Calculated properties

Within TASK, Ru substituting for Bi in Ba2BiTaO6 (C2/m) (1 in 4) is found to have a net spin magnetisation per cell of 0.996 μ_B and a largest atomic spin magnetic moment of 0.807 μ_B.

Within r2SCAN+rVV10, a Pd-for-Si substitution in orthorhombic ZnSiN₂ (No. 33) (site fraction 1/8) is found to have a net spin magnetisation per cell of 2 μ_B and a largest atomic spin magnetic moment of 0.640 μ_B.

Within optB88-vdW, a Sc-for-Ca substitution in orthorhombic CaF₂ (site fraction 1/8) is found to have a net spin magnetisation per cell of 1 μ_B and a largest atomic spin magnetic moment of 0.773 μ_B.

Within HSE06, a Sb-for-Zn substitution in tetragonal ZnHgMg₂S₄ (No. 121) (site fraction 1/5) (remark: doubtful) is found to have a net spin magnetisation per cell of 1 μ_B.

A neutral Zn-on-Ga antisite (next to 2 N) in Zn3Ga2Si3N8 (Cmm2) (32-atom cell) was studied in PBEsol (remark: doubtful), where its net spin magnetisation per cell equals 0.333 μ_B and its largest atomic spin magnetic moment equals 0.121 μ_B.

A Ge-for-Ga substitution in orthorhombic Al₄Ga₂AsSb₅ (No. 25) (site fraction 1/8) was studied in PBEsol (remark: doubtful), where its net spin magnetisation per cell equals 0.167 μ_B and its largest atomic spin magnetic moment equals 0.019 μ_B.

A neutral vacant Al site (site 1 of 2) in rhombohedral Al₄Ga₃P₇ (No. 146) (supercell of 28 atoms) was studied in SCAN+rVV10, where its net spin magnetisation per cell equals 3 μ_B and its largest atomic spin magnetic moment equals 0.291 μ_B.

Within r2SCAN+D3(BJ), a neutral Nb vacancy in BiNbO4 (I41/a) (24-atom cell) is found to have a net spin magnetisation per cell of 1 μ_B and a largest atomic spin magnetic moment of 0.103 μ_B.

A Cd-for-Lu substitution in tetragonal Bi₂LuO₄I (No. 123) (site fraction 1/4) was studied in PBEsol (remark: doubtful), where its net spin magnetisation per cell equals 0.737 μ_B and its largest atomic spin magnetic moment equals 0.053 μ_B.

Within r2SCAN, a Ca-for-Zr substitution in tetragonal ZrBaO₃ (No. 140) (12.5% Ca substitution) is found to have a net spin magnetisation per cell of 1.996 μ_B and a largest atomic spin magnetic moment of 0.214 μ_B.

Within rMS-RPBEl, a neutral vacant Al site in orthorhombic BiAlO₄ (No. 65) (supercell of 24 atoms) is found to have a net spin magnetisation per cell of 3 μ_B and a largest atomic spin magnetic moment of 0.508 μ_B.

Within PBEsol, a Sn-for-In substitution (site 2 of 4) in monoclinic In₄NAs₃ (No. 4) (site fraction 1/16) (remark: doubtful: the moment doesn't fit the electron count, so bands are partly filled on this k-mesh) is found to have a net spin magnetisation per cell of 0.591 μ_B and a largest atomic spin magnetic moment of 0.060 μ_B.